DFT results

Q: What does r2SCAN+rVV10 give for the band of the rock of NH2 bonded to Hf (2 modes per cell) at the reacting site after the step N-H* + N-Hf(NH2)3* → (N)2Hf(NH2)2* + NH3 (earlier: HfCl4 binds at N-H and loses Cl as HCl, then NH3 replaces the grafted group's Cl with NH2, releasing HCl (three times)) on AlN(10-10) surface with each top-layer Al capped by one NH2 and each top-layer N by one H (0.9 nm² cell) (remark: the product may have lower forms; less sure, as it couples to atoms that were held)?
A: The ν̃_harm of the band's lowest-wavenumber component is 544 cm-1 and the maximum harmonic wavenumber among the band's modes is 558 cm-1.

Task: estimate the PBE0-D3(BJ)//ωB97X-D3(BJ) result for the gas-phase abstraction GeH4 + NH2 → GeH3 + NH3 (remark: the same calculation in ωB97M-V missed its lab check on activation energies).
Answer: enthalpy of the doublet transition state relative to the separated reactants at 298 K -2.5 kJ/mol

Task: estimate the PBEsol on HSE06 geometries result for As on N's site next to interstitial H in wurtzite GaN [P63mc] (charge 0, spin 1/2, about Cs symmetry, nucleus: N with 4 Ga at 1.94 to 1.95 Å, 4.82 Å from the atom with the most spin, mean of 2 alike) (remark: this charge is never the stable one).
Answer: isotropic ¹⁴N hfcc 6.05 MHz, nitrogen-14 anisotropic hyperfine parameter (A∥ − a)/2 0.18 MHz, ¹⁴N nuclear quadrupole coupling constant -0.11 MHz and spin density integrated over the atom's Voronoi cell 0.007 electrons

Q: What does harmonic transition-state theory on r2SCAN+rVV10//rev-vdW-DF2 give for the reaction Ti(CH3)Cp2* → TiCp2* + CH3* on N/Ti-terminated TiN(100) (remark: the same calculation in rev-vdW-DF2 missed its lab check on barriers; the barrier may be far too high, as the path may not begin at the reactant's lowest pose)?
A: The log10 of the forward rate constant in s⁻¹ at 200 °C is -2.0, the log10 of the forward rate constant in s⁻¹ at 300 °C is 0.5, the log10 of the forward rate constant in s⁻¹ at 400 °C is 2.4 and the lg(k_rev/s⁻¹) at 300 °C, site-normalised, unit coverages is 5.9.

Task: estimate the ωB97X-D3(BJ) result for the formation of NiCl2(CO)3 from Ni(CO)3 and Cl2 by gas-phase oxidative addition.
Answer: Hirshfeld charge q_Ni in reactant 1 -0.04 e, length of the Cl-Cl bond of the second reactant that undergoes reaction 1.98 Å, Mayer bond order of the reacting Cl–Cl bond in the second reactant 1.10 and Hirshfeld atomic charge of Cl at the reaction center in reactant 2 0 e

Q: What does HSE06-D3(BJ)//r2SCAN+rVV10 give for the etch step CF4(g) → CF3 (on 1 O) + F (on 1 W) (CF4 breaking its C-F bond) on bare monoclinic WO3(001) (1.08 nm² cell) (remark: not checked against measurements; a lower path may exist)?
A: The intrinsic activation energy (relative to the adsorbed reactant) is 3.05 eV, the transition-state energy vs. reactants at infinite separation is 2.80 eV, the reverse barrier from an intermediate is 2.82 eV and the overall barrier height, max(E_j − E_i) for state j after state i is 3.05 eV.

Task: estimate the r2SCAN+rVV10 on rescaled rev-vdW-DF2 geometries result for inward diffusion of P at the Pd(111) surface (1.7 P atoms/nm², from its most stable site on the surface to that up to 2.15 Å deep) (remark: not checked against measurements).
Answer: overall energy barrier without zero-point correction 1.06 eV

Q: What does r2SCAN on HSE06 geometries give for a defect pair of a N substitutional on O and a Li interstitial in monoclinic hafnium(IV) oxide (charge -1, spin 1/2, on the O site with 4 Hf at a mean 2.20 Å, about C1 symmetry, nucleus: Hf with 7 O at 2.05 to 2.24 Å, 3.41 Å from the atom with the most spin) (remark: hardly checked against measurements for such a metal; this charge is never the stable one; the orbital term is left out, and may be large; the isotropic part lacks core polarization)?
A: The ¹⁷⁷Hf isotropic hyperfine parameter a_iso is 20.3 MHz and the ¹⁷⁷Hf anisotropic hyperfine parameter b (A∥ = a + 2b) is -1.00 MHz.

Q: What does r2SCAN+rVV10 give for a C atom (in C5H5Co; bonded to H, 2 C and Co; one of 5 alike) of the adsorbed product of the step Co(C5H5)(CO)* → Co(C5H5)* + CO* (earlier: CoCp(CO)2 dissociates at its bond to CO) on Al(111) (clean surface) (coverage 0.91 per nm²) (remark: the product may have lower forms)?
A: The length of the C–H bond is 1.08 Å, the smallest bond length d(C–C) is 1.42 Å, the maximum bond distance r_max(C–C) is 1.43 Å, the length of the C–Co bond is 2.08 Å and the height above the topmost non-hydrogen atom of the adsorbate-free surface is 3.1 Å.

Q: What does RPBE + transition-state theory with a kT/h prefactor give for a Si dangling bond (backed by two Si and one O) near the interface of HfSiO4 on Si(001) (0.7 Å into the Si from interface 1, the upper (001) face of Si against HfSiO4, total charge 0, reaction: among the atoms of Si• + HCl, a step that breaks O-Hf and O-H and forms Si-H and Si-Cl) (remark: one path at one site in one model; a more direct path may be much lower; not checked against measurements)?
A: The zero-point-corrected log10 of the reverse reaction rate in s⁻¹ at 125 °C is -0.1 and the zero-point-corrected log10 of the reverse reaction rate in s⁻¹ at 400 °C is 5.4.

Q: What does PBEsol give for the band of the O-H stretch of hydrogen-bonded OH bonded to two Al (the higher in wavenumber of 2 such; one mode per cell) at the reacting site after the step O-H* + HfCl4 → O-HfCl3* + HCl on amorphous Al2O3 with 7.2 OH per nm² (1.1 nm² cell) (remark: one small patch, and a learned potential made the glass; other bonds also changed, which the equation doesn't show; the product may have lower forms)?
A: The avg. bond length (stretching bonds) is 1.001 Å.

Task: estimate the harmonic transition-state theory on r2SCAN+rVV10//rev-vdW-DF2 result for *SiH2F → *SiHF + *H over Ir(100) (remark: the same calculation in rev-vdW-DF2 missed its lab check on barriers; no saddle, as the path falls straight to the products; a reactant or product has no intact minimum).
Answer: lg(k_rev/s⁻¹) at 300 °C, site-normalised, unit coverages -1.2

Q: What does ωB97X-D3(BJ) give for gaseous La(NMe2)2(OH)⁻ (doublet, anion of: bis(dimethylamido)(hydroxo)lanthanum)?
A: The Hirshfeld atomic charge of La is 0.22 e, the Hirshfeld charge on each NMe2 ligand is -0.42 e, the total Hirshfeld charge on the hydroxido ligand is -0.39 e, the Hirshfeld spin population on the La atom is 0.91, the Hirshfeld spin population per dimethylamido ligand is 0.04 and the Hirshfeld spin population on the hydroxo ligand is 0.01.

Task: estimate the optB88-vdW//rev-vdW-DF2 result for *NH3 + *Cl → *NH2 + *HCl on ScSi(010) (Sc/Si-terminated, cell axes c < a < b) (remark: the same calculation in rev-vdW-DF2 missed its lab check; freeing the products takes more than this barrier; the path's real top is probably higher; only an estimate, as no saddle converged; a reactant or product has no intact minimum).
Answer: activation energy relative to the separately adsorbed reactants 1.82 eV

Task: estimate the transition-state theory on rev-vdW-DF2//r2SCAN+rVV10 result for the ligand transfer O* + CF4 → O-CF3* + F*, which hands F to a top Zr atom (originally bonded to 6 O) on pristine monoclinic ZrO2(-111) (1.33 nm² cell) (remark: not checked against measurements).
Answer: log10(rate/s⁻¹) per free site, from the gas at 1 Torr and 150 °C -18.0, log10(rate/s⁻¹) per free site, from the gas at 1 Torr and 250 °C -14.1, log10(rate/s⁻¹) per free site, from the gas at 1 Torr and 350 °C -11.5, base-10 logarithm of the forward rate constant in s⁻¹ at 150 °C, with the adsorbed state as the initial state -9.9, base-10 logarithm of the forward rate constant in s⁻¹ at 250 °C, with the adsorbed state as the initial state -5.6 and base-10 logarithm of the forward rate constant in s⁻¹ at 350 °C, with the adsorbed state as the initial state -2.8

Task: estimate the HSE06 on r2SCAN geometries result for an O atom (bonded to 4 In; 3.00 Å from the defect) at an O vacancy (charge +2; the missing O was bonded to 4 In; nearest metals In at 2.2 Å, In at 2.4 Å, In at 2.5 Å, In at 2.8 Å and Zn at 3.3 Å) in amorphous In-Ga-Zn oxide (In:Ga:Zn = 3:1:1) (remark: such values missed their lab check; a learned potential made the glass; includes a lasting rearrangement of the glass; the sign means little, as η is near 1).
Answer: ¹⁷O quadrupole coupling constant (C_Q) -2.68 MHz